1. Y5Ag4Ga (P4/mmm, tetragonal): r²SCAN K0 72 GPa
2. Ba3ScU2O9 (Cm): r2SCAN+U conduction-band density-of-states effective mass 5.3 m_0, effective density of states in the conduction band at 300 K 3e+20 cm^-3, gap to the next-higher conduction band in the same spin channel 0.02 eV, opposite-spin CB edge relative to the overall CB minimum 0.21 eV, effective hole mass 32 m_0, hole density-of-states effective mass 13 m_0
3. Sc12AgAl3 (P4/mmm, tetragonal): r²SCAN saturation magnetisation μ_0M_s 0.22 T, DOS spin polarization at EF 56 %
4. Pd4Pt4Bi (I4/mmm, tetragonal): r²SCAN G-modulus 45.7 GPa, tensile modulus 127 GPa, Poisson coefficient 0.39, mass density 16.3 g cm⁻³, K 195 GPa, universal anisotropy factor AU 0.96
5. Zr4Rh12P (Im-3m): r²SCAN abs. cross section per particle volume (small sphere in water, 400–700 nm) 8.0 μm²/μm³, abs. cross section per particle volume (small sphere in water, 700–1350 nm) 5.1 μm²/μm³
6. RbSnMoF6 (Imma, orthorhombic): r2SCAN+U electron band mass 0.90 m_0
7. C32H36FeN4 (P-1): r2SCAN+rVV10 theoretical direct gap Eg^dir 0.62 eV
8. La5Rh2Pt2 (Cmce): r²SCAN mean atomic volume 25.9 Å³ per atom
9. ScCu5Al7 (Imm2, orthorhombic): r²SCAN main component Vzz of the EFG tensor at Sc -0.29 ×10²¹ V/m², electric field gradient asymmetry η at the scandium nucleus 0.39, size of the Sc NMR quadrupolar coupling CQ 1.54 MHz, highest zero-field quadrupole resonance frequency of the Sc nuclei 0.326 MHz
10. GaAs (gallium monoarsenide) (P4_2/mnm, tetragonal): HSE theoretical band gap 1.36 eV; vs measured: GaAs (phase not stated): band gap = 1.43 eV (E0 gap)
11. CuCdF4 (I4/mcm, tetragonal): r²SCAN net magnetic moment μ 0.00 μB per atom
12. MgFeRhPt (F-43m, cubic): r²SCAN CIE L* 79, a* value 3, yellowness (b*) -2, CIELAB chroma C* 3